Calculated properties

r2SCAN+rVV10 run on FE Hf₀.₅Zr₀.₅O₂ (orthorhombic, Pca21, (001) orientation) contacted on both sides by ZrN(001) electrodes shorted together, 8 cation planes thick, ordered alloy, rock-salt ZrN strained to fit the film, abrupt single-domain model, polarization counted from cubic fluorite, polarized from bottom to top, with one O moved from the film's outermost layer into the electrode at the bottom interface, one per 53 Å², neutral cell (remark: not checked against measurements; the defect may be spread over several sites) finished: distance from the emptied site to the nearest Zr (after relaxation) = 2.44 Å, distance from the emptied site to the nearest O (after relaxation) = 1.85 Å, distance from the emptied site to the nearest Hf (after relaxation) = 1.89 Å, distance from the moved O to the nearest Zr (after relaxation) = 1.99 Å, distance from the moved O to the nearest N (after relaxation) = 2.34 Å